First-principles data

Compound, Symmetry, Method, Result
C5H8N12O5, P-1, r2SCAN+rVV10, mean Bader basin volume (C) 6.7 Å³; mean Bader basin volume (H) 2.7 Å³; mean Bader basin volume (O) 14.0 Å³; mean Bader basin volume (N) 12.8 Å³
Cu11Ga3, Amm2, DFT-r2SCAN, mean Bader basin volume (Cu) 11.8 Å³; mean Bader basin volume (Ga) 12.7 Å³
V4ZnAl, P4/mmm, DFT-r2SCAN, mean Bader basin volume (V) 13.2 Å³; mean Bader basin volume (Zn) 15.7 Å³; mean Bader basin volume (Al) 15.3 Å³
Hf2ZrAlN, Cmcm, DFT-r2SCAN, mean Bader basin volume (Hf) 16.4 Å³; mean Bader basin volume (Zr) 16.3 Å³; mean Bader basin volume (Al) 23.3 Å³; mean Bader basin volume (N) 12.1 Å³
CeGa2, P6/mmm, DFT-r2SCAN, mean Bader basin volume (Ce) 22.9 Å³; mean Bader basin volume (Ga) 22.5 Å³
MAX-phase V2GaN, -, DFT-r2SCAN, mean Bader basin volume (V) 9.7 Å³; mean Bader basin volume (Ga) 17.5 Å³; mean Bader basin volume (N) 9.7 Å³
RbInCr2O8, C2/m, DFT-r2SCAN, mean Bader basin volume (Rb) 26.9 Å³; mean Bader basin volume (In) 11.4 Å³; mean Bader basin volume (Cr) 7.3 Å³; mean Bader basin volume (O) 17.5 Å³
Ca7Mg2N6, C2/m, DFT-r2SCAN, mean Bader basin volume (Ca) 13.7 Å³; mean Bader basin volume (Mg) 5.6 Å³; mean Bader basin volume (N) 22.7 Å³
AgBiCo2F8, Cmmm, r2SCAN+U, mean Bader basin volume (Ag) 18.9 Å³; mean Bader basin volume (Bi) 17.2 Å³; mean Bader basin volume (Co) 9.8 Å³; mean Bader basin volume (F) 14.9 Å³
Mg2CoH4, Cmcm, DFT-r2SCAN, mean Bader basin volume (Mg) 5.9 Å³; mean Bader basin volume (Co) 16.2 Å³; mean Bader basin volume (H) 9.1 Å³
Ca2(BO3)Cl, P21/c, DFT-r2SCAN, mean Bader basin volume (Ca) 12.3 Å³; mean Bader basin volume (B) 1.6 Å³; mean Bader basin volume (O) 16.1 Å³; mean Bader basin volume (Cl) 29.5 Å³
GdYF6, P-6, DFT-r2SCAN, mean Bader basin volume (Gd) 13.3 Å³; mean Bader basin volume (Y) 11.6 Å³; mean Bader basin volume (F) 13.5 Å³
Y8CAs3Te4, R-3m, r2SCAN+rVV10, mean Bader basin volume (Y) 16.0 Å³; mean Bader basin volume (C) 24.3 Å³; mean Bader basin volume (As) 33.1 Å³; mean Bader basin volume (Te) 39.3 Å³
Sr2CrF6, P42/mnm, r2SCAN+U, mean Bader basin volume (Sr) 17.6 Å³; mean Bader basin volume (Cr) 11.0 Å³; mean Bader basin volume (F) 17.6 Å³
La2PdPt3In2, P3m1, DFT-r2SCAN, mean Bader basin volume (La) 21.0 Å³; mean Bader basin volume (Pd) 21.2 Å³; mean Bader basin volume (Pt) 24.7 Å³; mean Bader basin volume (In) 19.6 Å³
KTlAl2Cl8, R-3, r2SCAN+rVV10, mean Bader basin volume (K) 22.3 Å³; mean Bader basin volume (Tl) 32.5 Å³; mean Bader basin volume (Al) 4.5 Å³; mean Bader basin volume (Cl) 34.1 Å³
Ca2Ir2GaAl3, Cm, DFT-r2SCAN, mean Bader basin volume (Ca) 14.3 Å³; mean Bader basin volume (Ir) 36.9 Å³; mean Bader basin volume (Ga) 20.2 Å³; mean Bader basin volume (Al) 12.3 Å³
Sc2GeS4, Pnma, DFT-r2SCAN, mean Bader basin volume (Sc) 10.2 Å³; mean Bader basin volume (Ge) 19.0 Å³; mean Bader basin volume (S) 27.2 Å³
TlRa2BiO6, I4/m, DFT-r2SCAN, mean Bader basin volume (Tl) 14.8 Å³; mean Bader basin volume (Ra) 26.1 Å³; mean Bader basin volume (Bi) 12.4 Å³; mean Bader basin volume (O) 14.1 Å³
Cs3Au2Br, P4/mmm, DFT-r2SCAN, mean Bader basin volume (Cs) 36.7 Å³; mean Bader basin volume (Au) 43.0 Å³; mean Bader basin volume (Br) 41.8 Å³
ZrVNi, Imma, DFT-r2SCAN, mean Bader basin volume (Zr) 15.1 Å³; mean Bader basin volume (V) 13.8 Å³; mean Bader basin volume (Ni) 16.9 Å³
C20H13IO2S, P-1, r2SCAN+rVV10, mean Bader basin volume (C) 11.1 Å³; mean Bader basin volume (H) 6.4 Å³; mean Bader basin volume (O) 15.5 Å³; mean Bader basin volume (S) 16.4 Å³; mean Bader basin volume (I) 41.9 Å³
Ti4RuAg, P4/mmm, DFT-r2SCAN, mean Bader basin volume (Ti) 13.5 Å³; mean Bader basin volume (Ru) 20.9 Å³; mean Bader basin volume (Ag) 22.4 Å³
Ca5YbO6, C2/m, DFT-r2SCAN, mean Bader basin volume (Ca) 11.7 Å³; mean Bader basin volume (Yb) 14.2 Å³; mean Bader basin volume (O) 15.5 Å³